First-principles data

Li14P2N6O3 in P-3 by DFT-r2SCAN => average volume per atom 8.7 A^3/atom